Computed values

- pyrochlore lutetium titanate (Fd-3m, cubic), -1% strain applied along the [001] axis: r2SCAN mean electronic relative permittivity 5.475, long-wavelength refractive index (mean over directions) 2.340, birefringence (extraordinary less ordinary index) -0.011
- Mg2Sn2Se3Te (Cm, monoclinic), cell parameters taken from Mg2Pb2Se3Te: r2SCAN (remark: doubtful) mean electronic relative permittivity 13.09, long-wavelength refractive index (mean over directions) 3.618
- Sr3VAsO8 (R3m): r2SCAN mean electronic relative permittivity 3.373, long-wavelength refractive index (mean over directions) 1.837, birefringence (extraordinary less ordinary index) 0.014
- barium zinc oxysulfide (BaZnOS) (P6_3mc, hexagonal): AK13 mean electronic relative permittivity 4.114, long-wavelength refractive index (mean over directions) 2.028, birefringence (extraordinary less ordinary index) -0.183
- MgGa2Se2STe (P1, triclinic): PBEsol mean electronic relative permittivity 7.107, long-wavelength refractive index (mean over directions) 2.666
- YSeF (Pnma): SG4 mean electronic relative permittivity 5.277, long-wavelength refractive index (mean over directions) 2.297
- K4Ba4AsP3 (P-43m, cubic): r2SCAN mean electronic relative permittivity 5.461, long-wavelength refractive index (mean over directions) 2.337, birefringence (extraordinary less ordinary index) 0.000
- Sc2InGa2N5 (C2/m, monoclinic): r2SCAN+D3(BJ)-ATM mean electronic relative permittivity 8.179, long-wavelength refractive index (mean over directions) 2.860